Computed values

α-cristobalite SiO2(101) slab terminated by 2.4 Me3SiO and 2.4 OH groups per nm² of surface, C atom (in a molecule with no bond to the surface; bonded to H, O and C) of intact adsorbed benzaldehyde, surface concentration Γ = 0.61 nm⁻² | PBEsol ΔSCF on r2SCAN+rVV10 geometries (remark: its lab check passed, but had no case like this; one of several forms of this termination; at best metastable, as a reacted form is lower; less sure, as electrons probably drifted into a level that the hole pulls down) | binding energy E_b of the carbon 1s level with respect to the vacuum level of the surface without adsorbates (calibrated to one measured line): 292.28 eV
pristine monoclinic HfO2(001), C atom (bonded to 2 H, C and Al, and to Hf of the surface) of intact adsorbed AlEt3, surface concentration Γ = 0.95 nm⁻² | HSE06 ΔSCF on r2SCAN+rVV10 geometries (remark: its lab check passed, but had no case like this; the surface is metastable, as it has a lower form; at best metastable, as a reacted form is lower) | binding energy E_b of the carbon 1s level with respect to the vacuum level of the surface without adsorbates (calibrated to one measured line): 289.41 eV
F-terminated amorphous Al2O3 (7.2 F nm⁻²), C atom (bonded to H, 2 C and Pt, and to Al of the surface) of intact adsorbed Pt(MeCp)Me3, surface concentration Γ = 0.90 nm⁻² | PBEsol ΔSCF on r2SCAN+rVV10 geometries (remark: its lab check passed, but had no case like this; one small patch, and a learned potential made the glass; the surface is metastable, as it has a lower form) | binding energy E_b of the carbon 1s level with respect to the vacuum level of the surface without adsorbates (calibrated to one measured line): 290.84 eV